HISS gives a neutral Se-on-Ag antisite in a sheet of AgSeO3 (20-site supercell) (remark: doubtful) a work function φ of 6.34 eV.
vdW-DF3-opt2 gives the (11-20) surface of BaPtZnIn (R3m) (6.7 Å film) a work function φ of 3.12 eV.
vdW-DF3-opt1 gives a (110) thin film of Hf3RhCu2 (slab thickness ca. 9 Å, Miller indices {110} in the underlying cubic lattice, Ni substitution at the outermost Cu positions) a work function φ of 4.18 eV.
WC gives Y2IrNi (110) (No. 225) (11.9 Å slab) a work function φ of 3.40 eV.
HSE06 gives the (11-20) surface of SrNiCuSi (P-6m2) (10.1 Å film) a work function φ of 3.21 eV.
r²SCAN+SOC gives Ti2Ta2Zn (001) (No. 69) (11.0 Å slab) a work function φ of 4.99 eV.
optB88-vdW predicts that WGeAs (010) (No. 12) (9.8 Å slab) has a work function φ of 4.96 eV.
r²SCAN+SOC gives the (001) surface of Y2Pt2In3 (C2/m) (13.6 Å film) a work function φ of 4.06 eV.
r2SCAN predicts that CaIrNiP2 (100) (No. 119) (5.9 Å slab) has a work function φ of 3.98 eV.
PBEsol predicts that a neutral missing Te atom (site 1 of 2) in a sheet of Ta2Te2Se (30-site supercell) has a work function φ of 4.80 eV.
rVV10 predicts that a sheet of WSeTe (C2/m) (2 layers) has a work function φ of 4.74 eV.
r2SCAN predicts that a (001) thin film of Pt6Ni2Al (thickness: approx. 8 Å, indexing: ordered cell, substitution: Pd for outermost Pt) (remark: doubtful) has a work function φ of 4.63 eV.
HSE06 gives Ti2PtNi2 (100) (No. 127) (13.4 Å slab) a work function φ of 3.94 eV.
PBEsol predicts that a (010) thin film of CaAgGe2 (thickness: approx. 8 Å, indexing: ordered cell, substitution: Cu for outermost Ag) has a work function φ of 3.98 eV.
WC predicts that RuNi2Cu2 (10-11) (No. 166) (8.8 Å slab) has a work function φ of 4.62 eV.
HSE06 gives a (100) thin film of RhAs (t ≈ 11 Å, outermost As atoms replaced with Sb) a work function φ of 4.63 eV.